Crystal & System & Method & Remark & Ionization energy [eV] \\
\hline
ScBiSe$_{2}$Te & freestanding sheet & GGA-PBEsol & doubtful & 4.84 \\